compound & space group & case & method & remark & result & expt. \\
\hline
β-Ga2O3 & C2/m & H on O's site, on the 4i site with 3 Ga neighbours at a mean 1.87 Å, with the pure elements as reservoirs & HSE06 hybrid DFT & not checked against measurements & defect formation energy E^f for a mid-gap Fermi level 2.96 eV; stable charge state q at midgap E$_F$ 1 e; defect formation energy at the valence band maximum (q = +1) 0.85 eV & - \\
Ru & P6$_3$/mmc, #194 & pulled along [0001] under a steady isostatic pressure of 8 GPa, otherwise free to deform, stress and strain zeroed after pressurization & r2SCAN meta-GGA & - & relative change in volume ΔV/V$_0$ under 1% tensile strain 0.5 %; relative change in volume ΔV/V$_0$ under 2.5% tensile strain 1.4 %; relative change in volume ΔV/V$_0$ under 5% tensile strain 2.9 %; relative change in volume ΔV/V$_0$ under 7.5% tensile strain 4.5 % & - \\
HfCp(NMe2)3 adsorbed on amorphous InGaZnO4 with 6.9 OH per nm² & - & undissociated, 0.86 molecules/nm² & r²SCAN+rVV10 & one small patch, and a learned potential made the glass; the surface is metastable, as it has a lower form & E$_{def}$(surface) 1.57 eV; adsorbate distortion energy 1.82 eV; interaction energy between the deformed adsorbate and the deformed surface -5.88 eV; E$_{ads}$,nl (nonlocal dispersion part of the adsorption energy) -0.97 eV & - \\
F segregated at the Σ9 (114)[1$\bar{1}$0] symmetric tilt grain boundary in bcc Mo & - & A = 0.84 nm² per solute & GGA-PBEsol & the same calculation in r2SCAN missed its lab check & segregation energy at the most stable site, relative to a substitutional site in bulk Mo (negative = favorable segregation) -2.66 eV & - \\
Ru_n (n = 4) on an α-cristobalite SiO$_2$(101) slab carrying 4.9 surface Si-CH$_3$ units per nm² & - & lowest-energy structure found, unreacted with the surface & r²SCAN+rVV10 & this method missed its lab check; rests on an intact structure that is metastable against reacting with the surface & binding energy per atom relative to isolated adatoms (positive = bound) 2.16 eV; reaction energy for cluster(N) → cluster(N−1) + isolated adatom, all adsorbed 3.28 eV; formation energy per atom relative to the bulk metal 3.71 eV; average binding energy per atom of the supported cluster, free-atom reference (positive = bound) 2.96 eV; fragmentation energy, N → 2 + 2 atoms, both fragments adsorbed 4.70 eV & - \\
HF adsorbed on GaN(10-10), with one NH2 on each top Ga and one H on each top N & - & coverage 1.01 per nm², reacted: split into F (unbound) and H (on N), 1 F-H bond opened & r²SCAN+rVV10 & not checked against measurements; other products may be lower & reactive adsorption energy E$_{ads}$ vs. gas-phase adsorbate (more negative = stronger binding) -1.16 eV & - \\
amorphous In-Ga-Zn oxide (In:Ga:Zn = 3:1:2) & - & O atom (bonded to 2 In and 2 Zn; 2.43 Å from the defect) at interstitial H (charge -1; as H on metal; nearest metals Zn at 1.8 Å, In at 1.9 Å, In at 2.8 Å, Zn at 3.1 Å and Ga at 3.3 Å) & r2SCAN meta-GGA & not checked against measurements; a learned potential made the glass; usually not the lowest form at this charge; without the cell's charged background, about 0.2 eV higher per unit of positive charge; with the core hole its sign may differ & initial-state O 1s core-level binding energy shift relative to the O average in the defect-free film -0.53 eV; O 1s BE shift (initial state only, same atom, defective minus pristine) -0.38 eV & - \\
bare C54-phase TiSi$_2$(001) & - & reaction Hf(NMe2)4 → C8H23HfN4* + H* (by C-H scission; Hf(NMe2)4 = tetrakis(dimethylamido)hafnium) at a full inhibitor layer of (dimethylamino)trimethylsilane (bound by SiMe3(NMe2) → SiC3H9* + C2H6N*; 1.3 per nm²), 1.57 nm² supercell & optB88-vdW//r²SCAN+rVV10 & not checked against measurements; the slab has a lower form & E$_{TS}$ relative to the separated reactants 0.17 eV; ΔE‡ (from the adsorbed state) 1.09 eV; inhibitor-induced shift in transition-state energy (inhibited minus uninhibited surface, each at its best site) 2.47 eV; reaction energy to the adsorbed products, relative to the separated reactants -0.24 eV & - \\
reaction MoCl$_5$(g) + 13/12 Si$_3$H$_8$(g) → MoSi$_2$(s) + 5/4 SiCl$_4$(g) + 13/3 H$_2$(g), per MoCl$_5$ consumed & - & - & rev-vdW-DF2 & this method missed its lab check, putting depositions too far uphill & ΔE$_{rxn}$ (electronic) -5.26 eV; reaction Gibbs energy at 200 °C with all gaseous species at partial pressures of 1 bar -6.80 eV; reaction Gibbs energy at 300 °C with all gaseous species at partial pressures of 1 bar -7.09 eV; reaction Gibbs energy at 400 °C with all gaseous species at partial pressures of 1 bar -7.37 eV & - \\
aqueous half-reaction [CoF3(H2O)3] + e⁻ ⇌ [CoF3(H2O)2]⁻ + H2O & - & - & ωB97M-V/SMD//B3LYP-D4 with no outer waters and a literature proton hydration energy & this method missed its lab check; the method's mean absolute error on like measurements is 0.49 V & standard half-cell reduction potential versus SHE 1.51 V & - \\
atomic Si overlayer on the Al-terminated (001) plane of theta-phase CuAl$_2$ & - & surface cell area 1.46 nm² & rev-vdW-DF2 & - & work function at a coverage of 0.7 per nm² 4.21 eV; q$_{Bader}$ per adsorbate (average, 0.7 nm⁻²) -1.31 e; work function at a coverage of 2.7 per nm² 4.58 eV; q$_{Bader}$ per adsorbate (average, 2.7 nm⁻²) -1.23 e; work function at a coverage of 5.5 per nm² 4.85 eV; q$_{Bader}$ per adsorbate (average, 5.5 nm⁻²) -1.16 e & - \\
polar orthorhombic (Pca21) HfO2 with Sm on 6.25% of the cation sites and compensating vacancies on 1.56% of the O sites & - & stress-free, one quasi-random Hf30Sm2O63 cell, single domain, axis 1 the long one and 3 along the polarization as counted from fluorite & GGA-PBEsol & not checked against measurements & elastic tensor component C$_{44}$ 85 GPa; elastic tensor component C$_{55}$ 79 GPa; elastic tensor component C$_{66}$ 116 GPa & - \\
electron-impact cracking of InOF gas to InF⁺ + O + 2e⁻ & - & - & B2GP-PLYP-D3(BJ)//ωB97X-D3(BJ) & not checked against measurements & thermodynamic threshold (T = 0 K) 12.04 eV & - \\
hydroxylated ($\bar{1}$11) surface of monoclinic HfO$_2$ with 2.3 terminal OH/nm² and 2.3 bridging OH/nm² & - & band of the torsion of OH bonded to Hf (mixed with the Hf-O stretch of OH bonded to Hf; 4 modes per cell) at the reacting site before the step O-H* + HfI4 → O-HfI3* + HI, cell area 1.3 nm² & r²SCAN+rVV10 & not checked against measurements; less sure, as it couples to atoms that were held & IR band intensity per simulation cell (electric field along the surface normal) 46 km/mol & - \\
(2×1)-reconstructed Si(100) surface with each dimer atom capped by one H & - & C atom (in C7H10Ru; bonded to 3 H and C) of the adsorbed product of the step Si-H* + Ru(EtCp)(dmpd) → Si-Ru(EtCp)* + Hdmpd (dmpd = 2,4-dimethylpentadienyl), adsorbate coverage of 0.85 per nm² & r²SCAN ΔSCF on r²SCAN+rVV10 geometries & not checked against measurements; the product may have lower forms & core-level C 1s binding-energy shift (relative to C bonded to 3 H and C in gaseous Ru(EtCp)(dmpd), 1.52 Å from its heavy neighbour) -0.53 eV; initial-state part of the C 1s shift (relative to C bonded to 3 H and C in gaseous Ru(EtCp)(dmpd), 1.52 Å from its heavy neighbour) 0.81 eV; final-state (screening) part of the C 1s shift (relative to C bonded to 3 H and C in gaseous Ru(EtCp)(dmpd), 1.52 Å from its heavy neighbour) -1.34 eV & - \\
clean (10$\bar{1}$0) surface of wurtzite ZnO & - & adsorbed product of the step Hf(NMe2)4 → Hf(NMe2)3* + NMe2*, adsorbate coverage of 0.75 per nm² & r²SCAN on r²SCAN+rVV10 geometries & the product may have lower forms & ΔE$_{vac}$ (adsorbate-covered minus adsorbate-free surface) -0.79 eV & - \\
bare GaAs(110) surface & - & reaction As2(g) → As2* (adsorption of a growth species), 1.35 nm² surface cell & ωB97M-V//r²SCAN+rVV10 & not checked against measurements & adsorbate binding energy E$_b$ (negative if bound) -0.84 eV & - \\
aqueous cleavage of the B-N bond of B(OH)2-NHB(NH2)2 (a cluster model of boron nitride) by HF2⁻ & - & 3 additional explicit H₂O, etchant at 1 mol L⁻¹, associative reaction path & r²SCAN-D4/SMD//B3LYP-D4 & this method missed its lab check; the change with temperature is unreliable & log₁₀(k$_{TST}$/s⁻¹) per bond (80 °C, [etchant] = 1 M) 3.6 & - \\
the aqueous cleavage of the Si-Si bond of Si(SiH3)(OH)2-SiH3 (a cluster model of silicon) by F⁻ with NH4⁺ & - & 3 further explicit waters, etchant at 1 mol/L, its parts already together, associative path & LC-ωPBE-D3(BJ)/SMD//B3LYP-D4 & this method missed its lab check & ΔG of the reactant complex vs. separated reactants (25 °C) 13.8 kJ/mol; Gibbs free energy of the first transition state (Si-F bond formation) relative to the separated reactants at 25 °C 42.4 kJ/mol; ΔG of the first intermediate (adduct) vs. separated reactants at 25 °C 33.2 kJ/mol; ΔG(TS2, Si–Si cleavage) vs. separated reactants at 25 °C 63.9 kJ/mol; relative free energy of the bond-cleaved second intermediate bearing a new group on its center (25 °C, sum of isolated reactants set to zero) 47.8 kJ/mol; Gibbs energy ΔG of transition state 3 (hydrogen transfer step) with respect to infinitely separated reactants at 25 °C 50.5 kJ/mol & - \\
monoclinic ZrO$_2$ & P2$_1$/c, #14 & triply coordinated oxygen position & GGA-PBEsol & - & nearest-neighbor O–Zr distance 2.05 Å; O–Zr stretching force constant for the nearest Zr atom 6.1 eV/Å²; O–Zr distance to the 2nd nearest Zr atom 2.06 Å; O–Zr stretching force constant for the 2nd nearest Zr atom 5.7 eV/Å²; distance between O and its 3rd closest Zr neighbor 2.15 Å; spring constant for stretching between oxygen and the 3rd closest zirconium atom 3.3 eV/Å² & - \\
NbN & P-6m2 & - & r2SCAN meta-GGA & - & E$_{form}$ -1.3 eV per atom & NbN (phase not stated): formation enthalpy = -237.7 kJ/mol, or -1.232 eV/atom (298 K) \\
211 MAX phase Ta$_2$AlC & - & - & r²SCAN + SOC + Boltzmann transport & the same calculation in r2SCAN missed its lab check & electrical resistivity due to phonon scattering at 295 K, current along a 12.2 μΩ-cm; c-axis phonon-limited resistivity at 295 K 84.5 μΩ-cm; direction-averaged phonon-limited resistivity at 295 K 17.1 μΩ-cm & - \\
gaseous MoCpCl(CO)2 & - & name: dicarbonylchloro(cyclopentadienyl)molybdenum & binary-encounter-Bethe (BEB) theory on Hartree-Fock orbitals with an ωB97M-V threshold & not checked against measurements; Hartree-Fock's electronic state may differ from DFT's; a ground state's spin is unsure & total cross section for ionization by electron impact at 8 eV 0.115 Å²; total cross section for ionization by electron impact at 10 eV 0.607 Å²; total cross section for ionization by electron impact at 12 eV 1.59 Å²; total cross section for ionization by electron impact at 15 eV 3.82 Å²; total cross section for ionization by electron impact at 20 eV 8.14 Å²; total cross section for ionization by electron impact at 30 eV 15.2 Å² & - \\
net ALD reaction WBr5(g) + 9/4 Si2H6(g) → WSi2(s) + 27/4 H2(g) + 5/2 SiBr2(g) & - & - & RPBE//rev-vdW-DF2 & this method missed its lab check, putting depositions too far uphill & ΔE$_{rxn}$ (electronic) -0.77 eV; reaction Gibbs energy at 200 °C with all gaseous species at partial pressures of 1 bar -4.40 eV; reaction Gibbs energy at 300 °C with all gaseous species at partial pressures of 1 bar -5.08 eV; reaction Gibbs energy at 400 °C with all gaseous species at partial pressures of 1 bar -5.77 eV & - \\